First-principles data

* Li3NpSn2S6 [C2/m]: r2SCAN Np 6d projected DOS at the Fermi level (states/eV per Np atom) 0.16, Np 5f projected DOS at the Fermi level (states/eV per Np atom) 0.37, Sn 5s projected DOS at the Fermi level (states/eV per Sn atom) 0.56, Sn 5p projected DOS at the Fermi level (states/eV per Sn atom) 0.030, S 3p projected DOS at the Fermi level (states/eV per S atom) 0.31
* Hf3 S8 Ti1 [R-3m]: r2SCAN+rVV10 m* of holes parallel to the (001) plane 1.0 m_0, hole eff. mass (c direction) 0.46 m_0